Simulation summary

CpH adsorbed on Al/Co-terminated CoAl(110)
functional: rev-vdW-DF2
remark: this method missed its lab check on binding energies
Gibbs adsorption energy within the harmonic approximation at 200 °C and 10 Pa: -0.61 eV
Gibbs adsorption energy within the harmonic approximation at 300 °C and 10 Pa: -0.33 eV
Gibbs adsorption energy within the harmonic approximation at 400 °C and 10 Pa: -0.04 eV